DFT results

Formula  Symmetry  Functional  G_H [GPa]  Polycrystalline Young's modulus (Hill) [GPa]  Hill-averaged Poisson ratio  Polycrystalline longitudinal sound velocity [km/s]  Isotropic aggregate V_S [km/s]  Elastic-constant Debye temperature T_D [K]
Sr3MgIn  Cmcm  SevenNet-l3i5 (machine-learned potential)  10.32  26.23  0.271  3.078  1.726  169.3